Compound & Symmetry & System & Method & Remark & Energy of formation [eV] \\
\hline
kyanite (Al$_2$SiO$_5$) & - & neutral Si vacancy (site 1 of 2), pure-element reservoirs, 32-atom supercell & DFT (r2SCAN) & - & 14.93 \\
HfZr3 & P-6m2 & neutral Zr-on-Hf antisite, 36-atom cell, Zr-rich & LAK & doubtful: it includes the strain energy of another functional's geometry & 0.38 \\
Na-Ba-Bi compound NaBaBi & P31m & neutral interstitial Na, pure-element reservoirs, 27-atom supercell & PBEsol+D3(BJ) & doubtful: it includes the strain energy of another functional's geometry & 1.06 \\
zinc blende InP & - & neutral O interstitial, 32-atom host supercell, In-rich regime & RPBE+D3 & doubtful: it includes the strain energy of another functional's geometry & -0.96 \\
ordered WSe$_{0.25}$S$_{1.75}$ & - & neutral S vacancy (site 2 of 3) in a sheet, pure-element reservoirs, 36-atom supercell & DFT (PBEsol) & - & 3.08 \\
Cd$_3$S$_2$Se & P3m1 & neutral Se vacancy, pure-element reservoirs, 24-atom supercell & DFT (PBEsol) & - & 2.65 \\
Mg2CdPI2Cl & P4/mmm & neutral Cd-on-P antisite, 28-atom cell, from the pure elements & DFT (PBE) & - & 1.34 \\
ordered InTe$_{0.25}$Se$_{0.5}$S$_{0.25}$ & P3m1 & neutral In vacancy (site 3 of 4), pure-element reservoirs, 32-atom supercell & MACE-MPA-0+D3(BJ) (machine-learned potential) & - & 2.41 \\